Calculated properties

| Compound | Symmetry | Functional | Reflectivity (450 nm) [%] | Reflectivity (550 nm) [%] | Reflectivity (633 nm) [%] | Reflectivity (650 nm) [%] |
|---|---|---|---|---|---|---|
| Sr2Ag3In6 | P-62m | r2SCAN | 58 | 64 | 63 | 63 |
| Mg6InSn5 | No. 71 | r2SCAN | 73 | 77 | 67 | 67 |
| HgCd2 | No. 139 | r2SCAN | 84 | 77 | 76 | 77 |
| SrCa | P4/mmm | r2SCAN | 64 | 76 | 78 | 78 |
| Pd5AgGe2 | Immm | r2SCAN | 51 | 53 | 59 | 59 |
| D03-ordered triiron aluminide | - | r2SCAN | 50 | 60 | 57 | 58 |
| LaY3Se4 | No. 221 | r²SCAN+rVV10 | 18 | 44 | 68 | 70 |
| La4Ir2Br | No. 166 | r²SCAN+rVV10 | 30 | 31 | 41 | 45 |
| PtAu2Sn2Bi2 | No. 12 | r2SCAN | 73 | 74 | 77 | 77 |
| Mg2CuAu | No. 225 | r2SCAN | 83 | 84 | 76 | 74 |
| AgAu2Zn6 | No. 12 | r2SCAN | 72 | 71 | 71 | 72 |
| HfRh6Al5 | No. 65 | r2SCAN | 42 | 44 | 47 | 48 |